Calculated properties

formula  space group  case  functional  remark  result
indium gallium zinc oxide  R3m  substitutional lithium on the gallium site (Li_Ga)  r²SCAN  this charge state isn't settled  Bader charge of the Li atom in charge state +1 0.89 e
wurtzite aluminum nitride  P63mc  substitutional lithium on the aluminum site (Li_Al)  r²SCAN  -  Bader charge of the Li atom in charge state +4 0.87 e; Bader charge of the Li atom in charge state -2 0.87 e